First-principles data

Task: estimate the ωB97M-V//ωB97X-D3(BJ) result for the exchange reaction WOCl4(g) + Al(C2H5)3(g) → WO(C2H5)Cl3(g) + Al(C2H5)2Cl(g) (remark: not checked against measurements).
Answer: reaction enthalpy at 298 K -92.3 kJ/mol, Gibbs energy of reaction at 100 °C and 1 bar -95.0 kJ/mol, Gibbs energy of reaction at 200 °C and 1 bar -96.0 kJ/mol, Gibbs energy of reaction at 300 °C and 1 bar -97.1 kJ/mol and Gibbs energy of reaction at 400 °C and 1 bar -98.3 kJ/mol

Q: What does r²SCAN-D4//PBE0-D3(BJ) give for the gas-phase reaction Zn(iPr)2 + HF → Zn(iPr)F + C3H8 (remark: not checked against measurements)?
A: The reaction enthalpy at 298 K is -130.3 kJ/mol.

Task: estimate the r²SCAN-D4//PBE0-D3(BJ) result for the gas-phase reaction SiCl3N(CH3)2 → SiCl3N(CH2)(CH3) + H (remark: not checked against measurements).
Answer: reaction enthalpy at 298 K 371.7 kJ/mol

Task: estimate the RPBE//PBE0-D3(BJ) result for the gas-phase reaction CH3CH2CH2CH3 → 2 C2H5.
Answer: reaction enthalpy at 298 K 317.6 kJ/mol